Ti-Mn-Sn compound TiMnSn4 (space group P4/nbm) | r2SCAN meta-GGA | cell volume per atom: 21.6 A^3/atom
Cs2BaGe4 (cesium barium germanide) (space group R3m) | r2SCAN meta-GGA | magnetic moment per atom: 0.00 μB per atom